First-principles data

According to r2SCAN, TiPt14Cu (P4/mmm) has a Fermi-level density of states g(E$_{F}$) in the presence of SOC of 1.08 per eV per atom and an atomisation energy per atom including spin-orbit effects of 5.30 eV atom⁻¹.
According to r2SCAN, LaCoIrGe$_{2}$ (I$\bar{4}$m2) has a Fermi-level density of states g(E$_{F}$) in the presence of SOC of 0.55 per eV per atom.
At the r2SCAN level, La$_{2}$Pt$_{3}$GaGe$_{4}$ (P$\bar{4}$m2) shows a Fermi-level density of states g(E$_{F}$) in the presence of SOC of 0.35 per eV per atom.
According to r2SCAN, RhPt3B2 (Pm) has a Fermi-level density of states g(E$_{F}$) in the presence of SOC of 0.31 per eV per atom and an atomisation energy per atom including spin-orbit effects of 5.79 eV atom⁻¹.
According to r2SCAN, ZrIr2 (I41/amd) has a Fermi-level density of states g(E$_{F}$) in the presence of SOC of 0.58 per eV per atom and an atomisation energy per atom including spin-orbit effects of 6.97 eV atom⁻¹.
According to r2SCAN, Ba$_{2}$ScZn$_{3}$Sn$_{4}$ (P$\bar{4}$m2) has a Fermi-level density of states g(E$_{F}$) in the presence of SOC of 0.31 per eV per atom.
According to r2SCAN, Tl$_{4}$AgF$_{12}$ (I4/mmm) has a Fermi-level density of states g(E$_{F}$) in the presence of SOC of 0.07 per eV per atom.
At the r2SCAN level, YAuIn$_{2}$ (P4/mmm) shows a Fermi-level density of states g(E$_{F}$) in the presence of SOC of 0.44 per eV per atom.
At the r2SCAN level, Eu3Au (Pnma) shows a Fermi-level density of states g(E$_{F}$) in the presence of SOC of 1.13 per eV per atom.
At the r2SCAN+rVV10 level, La6IrPt2Br3 (C2/m) shows a Fermi-level density of states g(E$_{F}$) in the presence of SOC of 0.78 per eV per atom.
According to r2SCAN, GaHf$_{4}$S$_{8}$ (R$\bar{3}$m) has a Fermi-level density of states g(E$_{F}$) in the presence of SOC of 0.32 per eV per atom.
According to r2SCAN, Sc$_{5}$Pt$_{4}$Sn (P4/mmm) has a Fermi-level density of states g(E$_{F}$) in the presence of SOC of 0.52 per eV per atom.